At the RPBE level, boron at the coincidence-lattice interface between Ru(0001) and the Ta-terminated (0001) face of WC-type TaN (1.01 nm² of interface per solute atom, surface cell ratio 16:13, relative rotation 13.9°, residual TaN strain 2.2% / 2.2%) (remark: not checked against measurements; an idealized interface, with no sites tried inside the TaN) shows a solute trapping energy at the most stable trap site relative to an interstitial site in bulk Ru, negative if trapped of -1.59 eV.